{"compound": "CdCl2", "system": "sheet, two layers, turned 180°, Cl over Cd", "method": "rev-vdW-DF2", "EA [eV]": 4.54}